First-principles data

## O vacancy with added F near the amorphous HfO$_{2}$/amorphous Al$_{2}$O$_{3}$ interface, at a depth of 5.0 Å in amorphous Al$_{2}$O$_{3}$ from interface 1
HSE results
remark: one site in one model; shallow levels aren't counted
q for E$_{VBM}$ ≤ E$_{F}$ ≤ E$_{CBM}$ in a-HfO$_{2}$: 1 e